{"compound": "fluorite-type CoSi2", "space_group": "Fm-3m, #225", "system": "+2.4% uniaxial strain along [111]", "method": "PBE", "N(E) within ~0.2 eV of EF [states/eV per atom]": 0.359, "mean carrier speed at the Fermi energy [10⁵ m/s]": 7.184, "strain energy [meV/atom]": 5.141, "uniaxial stress (tension positive) [GPa]": 5.108}
{"compound": "Pt2PdNiSi4", "space_group": "Pm", "system": "at 16 GPa", "method": "PBEsol", "N(E) within ~0.2 eV of EF [states/eV per atom]": 0.253}